DFT results

r2SCAN gives RbPtO6I (space group P312, No. 149) (biaxially strained by -0.8% in the (11-20) plane) a strain energy per atom of 0.637 meV atom⁻¹ and an average in-plane stress (σxx + σyy)/2 (tensile > 0) of -0.772 GPa.
DD-PBE0 gives CsGaS2 (space group C2, No. 5) a computed minimum direct energy gap of 5.342 eV.